At the HSE06 ΔSCF on r2SCAN geometries level, a nearest-neighbor Hᵢ–Cl(Te) pair in cubic cadmium telluride (charge 0, atom: Te with 4 Cd at 2.84 to 2.86 Å, 4.6 Å from the defect) (remark: such values missed their lab check, which had only other elements) shows a core-level Te 3d binding-energy shift (relative to the perfect crystal) of 0.09 eV.